Task: estimate the DFT-PBEsol result for PtNiAl2 in Cm.
Answer: lowest optical phonon at the zone centre (negative if imaginary) 141.3 cm⁻¹, electron-phonon coupling constant λ 0.245 and electrons' mean free path at 300 K 18.24 nm

Q: What does PET-MAD-S 1.6 (machine-learned potential) give for T′-La2CuO4 in I4/mmm (+3% biaxial strain in the (110) plane, other dimensions held)?
A: The lowest optical phonon at the zone centre (negative if imaginary) is 95.48 cm⁻¹.

Task: estimate the HSE06+D3(BJ) result for La4Sb2S3 in No. 164.
Answer: lowest optical phonon at the zone centre (negative if imaginary) 32.98 cm⁻¹

Task: estimate the DFT (LDA) result for Zr2SiAsTe2 in P-4m2 (+2.25% biaxial strain in the (001) plane).
Answer: lowest optical phonon at the zone centre (negative if imaginary) 73.74 cm⁻¹

Task: estimate the DFT-r2SCAN result for NiTa2O6 in No. 12.
Answer: lowest optical phonon at the zone centre (negative if imaginary) -108.8 cm⁻¹

Task: estimate the DFT-r2SCAN result for HfZr3Pt2 in P4mm.
Answer: lowest optical phonon at the zone centre (negative if imaginary) 69.17 cm⁻¹

Q: What does DFT (LDA) give for AgSnBi in F-43m?
A: The lowest optical phonon at the zone centre (negative if imaginary) is 76.16 cm⁻¹.

Q: What does PET-MAD-S 1.6 (machine-learned potential) give for Ag2HfZn3 in No. 123 (remark: doubtful: it relaxed to a cell whose proportions differ from the given one's by over 8%)?
A: The lowest optical phonon at the zone centre (negative if imaginary) is 75.81 cm⁻¹.

Task: estimate the DFT-r2SCAN result for Ca3WO6 in No. 14 (strained +1.5% in shear between [100] and [010]).
Answer: lowest optical phonon at the zone centre (negative if imaginary) 75.05 cm⁻¹, mean electronic relative permittivity 4.045 and long-wavelength refractive index (mean over directions) 2.011

Q: What does DFT-PBEsol give for Ta2V4C3 in No. 156?
A: The lowest optical phonon at the zone centre (negative if imaginary) is 60.17 cm⁻¹.

Task: estimate the DFT-r2SCAN result for LuScGe2O7 in No. 5 (with the lattice vectors of LaScGe2O7).
Answer: lowest optical phonon at the zone centre (negative if imaginary) 77.81 cm⁻¹

Task: estimate the HSE06+D3(BJ) result for LiSbS2 in No. 62.
Answer: lowest optical phonon at the zone centre (negative if imaginary) 10.67 cm⁻¹

Task: estimate the DFT-PBEsol result for HfPdAgAl in No. 216.
Answer: lowest optical phonon at the zone centre (negative if imaginary) 99.90 cm⁻¹, electron-phonon coupling constant λ 0.615 and electrons' mean free path at 300 K 4.077 nm

Q: What does vdW-DF-cx give for BiSeCl in P63mc (on the lattice of BiSeBr)?
A: The lowest optical phonon at the zone centre (negative if imaginary) is 13.82 cm⁻¹.

Q: What does DFT-PBEsol give for Be2Cd2ZnHgS6 in No. 8?
A: The lowest optical phonon at the zone centre (negative if imaginary) is 27.24 cm⁻¹.

Task: estimate the r²SCAN+D3(BJ) result for Au2AgZn in No. 166.
Answer: lowest optical phonon at the zone centre (negative if imaginary) 43.89 cm⁻¹